Simulation summary

With r2SCAN+rVV10, we obtain for La2PbTe [P4/mmm] a ρ of 7.28 g/cm^3, an energy above the convex hull of competing phases of -8 meV atom⁻¹, an atomization energy per atom of 4.89 eV per atom and a N(E_F) of 0.28 per eV per atom. Calculations on CuGeON [Pmc21] (no spin) with r2SCANh yield a ΔE_f of -0.66 eV per atom.